Computed values

| Formula | Symmetry | Method | Theoretical smallest direct gap [eV] |
|---|---|---|---|
| CdI2-type hafnium disulphide | - | optB88-vdW | 1.918 |
| ScYSi2O7 | C2/m | PBE | 4.517 |